{"compound": "lanthanum manganese iron germanide (LaMnFeGe2)", "space_group": "#119", "system": "+4.5% uniaxial strain along [110]", "method": "PBEsol", "theoretical bandgap [eV]": 0.00}